Calculated properties

- amorphous Ta₂O₅ with a surface OH concentration of 4.7 per nm², reaction O-Hf(C5H5)(NMe2)2* + H2O → O-Hf(C5H5)(NMe2)(OH)* + HNMe2 (co-reactant's ligand exchange; following O-H* + HfCp(NMe2)3 → O-Hf(C5H5)(NMe2)2* + HNMe2; the grafted Hf is bonded to one O of the surface), 1.27 nm² slab cell: transition-state theory on r²SCAN+rVV10 (remark: this method missed its lab check on barriers; a higher saddle may lie on the way; a lower path may exist; one patch of a glass that a learned potential made; the barrier may be largely the molecule's release from another site; the products lie above the transition state) common logarithm of the rate constant in s⁻¹ for the adsorbed reactant to cross the barrier at 300 °C 8.1, common logarithm of the rate constant in s⁻¹ for the adsorbed reactant to cross the barrier at 400 °C 8.7
- Si, selenium-vacancy complex, charge 0, spin 1, about C3v symmetry, nucleus: Se with 3 Si at 2.43 Å, part of the defect, 3.71 Å from the atom with the most spin: HSE (remark: the ground state is unsure; the isotropic part lacks core polarization; in a test radical the isotropic part was over 25% off the all-electron value) selenium-77 hyperfine interaction tensor eigenvalue closest to zero -28.0 MHz, selenium-77 hyperfine interaction tensor eigenvalue with the second-largest absolute value -29.6 MHz, principal value of A(⁷⁷Se) with the largest magnitude -29.6 MHz
- gas-phase dissociative ionization e⁻ + n-C3F7I → CF3CF2CFI + F⁺ + 2 e⁻, parent molecule: heptafluoro-1-iodopropane: B2GP-PLYP-D3(BJ)//ωB97X-D3(BJ) (remark: this method's mean absolute error is over its lab check's limit) thermochemical onset at 0 K 22.07 eV
- monoclinic HfO2 in P21/c, P on Hf's site, charge -1: r²SCAN Hf Bader charge (one atom, 3.3 Å from the defect center) 2.65 e, Hf Bader charge (one atom, 3.4 Å from the defect center) 2.65 e, O Bader charge (one atom, 3.5 Å from the defect center) -1.31 e, Hf Bader charge (one atom, 3.5 Å from the defect center) 2.64 e, O Bader charge (one atom, 3.6 Å from the defect center) -1.30 e, Hf Bader charge (one atom, 3.6 Å from the defect center) 2.66 e
- AlEt3 adsorbed on 4H-SiC(0001), with one H on each top Si atom, molecular adsorption, coverage 1.02 nm⁻²: r²SCAN+rVV10 distortion energy of the surface on adsorption 0.00 eV, distortion energy of the adsorbate, E_dist,ads 0.02 eV, interaction term of the adsorption energy, with adsorbate and surface in their deformed geometries -0.56 eV, change in nonlocal dispersion energy on adsorption -0.43 eV
- amorphous InGaZnO₄ cooled from the melt at 3 K/ps, Zn atom (neighbours O at 1.96, 2.02 and 2.03 Å; H at 1.61 Å; nearest metal Zn at 2.65 Å; 1.61 Å from the defect) at an O vacancy holding one H (charge -1; as H on metal; the missing O was bonded to 2 In, 1 Ga and 1 Zn; nearest metals In at 1.3 Å, In at 2.1 Å, Ga at 2.3 Å, Zn at 2.7 Å and Ga at 3.4 Å): LAK ΔSCF on r²SCAN geometries (remark: not checked against measurements; a learned potential made the glass; metals trap two of the electrons, and in HSE06 such forms are almost never as stable as charge +1; without the cell's charged background, about 0.2 eV higher per unit of positive charge) XPS chemical shift ΔEb of the Zn 2p level relative to its mean in the defect-free film 0.23 eV
- non-crystalline Al₂O₃, reaction Al-O + H2S → Al-SH + H-O of one molecule with one Al-O bond, single site chosen for a low-energy TS and product: bond length 1.88 Å, Al under attack bound to 5 O, departing O bound to 3 Al with angles of 94° and 131° to that bond: r²SCAN on r²SCAN+rVV10 geometries (remark: barely checked against measurements; a learned potential made the glass; other bonds change too; probably about 0.2 eV too low, to judge by coupled cluster on molecules; the search is unsure in glasses with a metal; the attacked bond doesn't fully break; a higher saddle may lie on the way) transition-state energy relative to the gas-phase molecule and pristine glass 1.21 eV, energy barrier relative to the most stable pre-reaction complex at the bond 0.31 eV
- Σ39 (111) twist grain boundary in fcc Cu: LAK + Landauer transport (remark: the same calculation in r2SCAN missed its lab check) specific resistance 0.116 fΩ m², ⟨R⟩, average electron reflection probability 11.5 %, ballistic Landauer conductance per unit area 0.9865 ×10¹⁵ S/m²
- gas-phase reaction NHBr2 → NBr2 + H: a collision-limit estimate on ωB97M(2)//PBE0-D3(BJ) (remark: not checked against measurements) log10 of an upper bound on the high-pressure rate constant in s⁻¹ at 200 °C -21.9, log10 of an upper bound on the high-pressure rate constant in s⁻¹ at 300 °C -15.2, log10 of an upper bound on the high-pressure rate constant in s⁻¹ at 400 °C -10.5
- ligand transfer from Al(CH₃CH(CH₂)CH₃)3F* to TaF₄* giving Al(CH₃CH(CH₂)CH₃)2F* and Ta(CH₃CH(CH₂)CH₃)F₄* on Al-terminated Al₃Ta(110): optB88-vdW//rev-vdW-DF2 (remark: the same calculation in rev-vdW-DF2 missed its lab check; the barrier may be too low, as DFT didn't follow the whole path) ETS − EIS, with the reactants adsorbed separately as the initial state 1.30 eV
- gas-phase reaction Hf(NHtBu)4 → Hf(NHtBu)3 + NHtBu: a collision-limit estimate on ωB97M(2)//PBE0-D3(BJ) (remark: not checked against measurements) log10 of an upper bound on the high-pressure rate constant in s⁻¹ at 200 °C -26.0, log10 of an upper bound on the high-pressure rate constant in s⁻¹ at 300 °C -17.8, log10 of an upper bound on the high-pressure rate constant in s⁻¹ at 400 °C -12.1
- amorphous In-Zn-O with In:Zn = 5:1, In atom (bonded to 6 O at 2.14 to 2.29 Å), sample 1, generated by quenching, no defect introduced: HSE06 on r²SCAN geometries (remark: such values missed their lab check, which had only other elements; a learned potential made the glass) indium-115 quadrupolar coupling C_Q 223 MHz
- gaseous SbHBr, name: bromohydridoantimony: ωB97X-D3(BJ) mode 1 harmonic frequency (3 modes sorted low to high) 273 1/cm, mode 2 harmonic frequency (3 modes sorted low to high) 638 1/cm, mode 3 harmonic frequency (3 modes sorted low to high) 1997 1/cm
- dissociation of adsorbed MoO₂Cl₂ into adsorbed MoOCl₂ and O on O-precovered Mo(110) (6.2 O atoms per nm²), simulation cell of 1.12 nm² in the surface plane: harmonic transition-state theory on rev-vdW-DF2 (remark: this method missed its lab check on clean surfaces' barriers; the layer rearranges into a higher form than its reference, and a lower one may exist) log10 of the reactive sticking coefficient at 300 °C, neglecting site blocking by the layer 0.0
- two-atom system of uncharged S and Ag in free space, zero of energy at infinitely separated atoms, lowest electronic state obtained: scalar-relativistic ωB97M-V (remark: not checked against measurements) pair interaction energy at an interatomic distance of 0.25 Å 8055.8 eV, pair interaction energy at an interatomic distance of 0.3 Å 5355.8 eV, pair interaction energy at an interatomic distance of 0.35 Å 3715.5 eV, pair interaction energy at an interatomic distance of 0.4 Å 2597.4 eV, pair interaction energy at an interatomic distance of 0.45 Å 1862.6 eV, pair interaction energy at an interatomic distance of 0.5 Å 1372.3 eV
- gas-phase reaction Ni(CO)3(NMe3) → Ni(CO)3 + NMe3: a collision-limit estimate on r²SCAN-D4//PBE0-D3(BJ) (remark: not checked against measurements) log10 of an upper bound on the high-pressure rate constant in s⁻¹ at 200 °C 8.8, log10 of an upper bound on the high-pressure rate constant in s⁻¹ at 300 °C 10.6, log10 of an upper bound on the high-pressure rate constant in s⁻¹ at 400 °C 11.8
- H⁺ elimination from H₂S₂⁺ in vacuum to yield HSS, parent molecule: disulfane: ωB97M-V//ωB97X-D3(BJ) (remark: not checked against measurements) ΔE_diss(0 K) 7.59 eV
- IrF₆ in #62: r²SCAN+rVV10//rev-vdW-DF2 (remark: not checked against measurements; open d shells are described poorly without a U) enthalpy of formation -1.65 eV per atom; vs measured: formation enthalpy -580 kJ/mol (orthorhombic)
- 12.3 B atoms per nm² between two hcp Ru(0001) crystals, from bottom to top, no twist between close-packed directions: RPBE (remark: the same calculation in r2SCAN missed its lab check; an idealized interface; the parted faces rebuild) work of separation W_sep at the weakest plane 4.63 J/m²
- bare w-ZnO(101̄0), C atom (in C2H6N; bonded to 3 H and N; one of 4 alike) of the adsorbed product of the step Hf(NMe2)3* → Hf(NMe2)2* + NMe2* (earlier: Hf(NMe2)4 dissociates at its bond to NMe2), areal coverage of 0.75 per square nanometer: HSE06 ΔSCF on r²SCAN+rVV10 geometries (remark: not checked against measurements; the product may have lower forms) shift of the carbon 1s binding energy from that of carbon bonded to 3 H and one N in tetrakis(dimethylamino)hafnium vapour -0.31 eV
- dissociation of adsorbed CH₃CHO into adsorbed CH₃CO and H on the Al/Co-terminated CoAl(110) surface: harmonic transition-state theory on rev-vdW-DF2 (remark: this method missed its lab check on barriers) 300 °C reverse rate constant per site at unit coverages, log10(k/s⁻¹) 6.7, log10 of the fraction of gas-phase collisions with the surface that lead to reaction at 300 °C 0.0
- NH(ad) on Ir(111) precovered with the same species at an areal density of 5.8 nm⁻², simulation cell of 1.03 nm² in the surface plane: rev-vdW-DF2 (remark: this method missed its lab check on clean surfaces) formation energy relative to NH₃(g) and H₂(g) 0.66 eV, shift in adsorption energy vs. the clean surface (positive if weaker) 0.88 eV
- h-BN in P63/mmc, Pd on B's site: HSE (remark: less sure for a partly filled d or f shell; the host's gap may be too narrow) ε(+/0) − Ev 1.36 eV, Ec − ε(+/0) 4.15 eV, ε(0/-) − Ev 2.90 eV, Ec − ε(0/-) 2.61 eV, ε(-/2-) − Ev 4.26 eV, Ec − ε(-/2-) 1.26 eV
- RuH(PF₃)* dissociation to Ru(PF₃)* + H* over the Ru/Si-terminated CsCl-type RuSi(110) slab: rev-vdW-DF2 (remark: this method puts whole depositions too far uphill) reaction energy for separately adsorbed reactants and products 0.50 eV